First-principles data

YbCl3 [P42/mnm]
functional: r2SCAN+rVV10
nearest-neighbour bond length d(Yb–Cl): 2.59 Å

Hf2ZnAl5 [Pbam]
functional: r2SCAN
nearest-neighbour bond length d(Zn–Al): 2.83 Å
nearest-neighbour bond length d(Hf–Al): 2.85 Å